{"formula": "diamond cubic Si", "sg": "Fd-3m", "case": "Au on Si's site next to interstitial H, charge +1, spin 1/2, about C1 symmetry", "xc": "HSE06", "sum of Au atomic spin populations [electrons]": 0.15, "sum of H atomic spin populations [electrons]": 0.03, "sum of Si atomic spin populations [electrons]": 0.82}